Calculated properties

PBEsol on rescaled r2SCAN geometries predicts that a freestanding (111) thin film (t = 0.71 nm) of scandium trialuminide (Pm-3m, cubic) (3-atomic-layer slab, ordered H adsorption on the top side at a coverage of 3.5 × 10¹⁴ atoms/cm², conduction along [10-1] at 300 K) (remark: not checked against measurements; for the clean film: very sensitive to the Fermi level) has a ballistic conductance relative to the clean film along the same crystal direction of 1.25.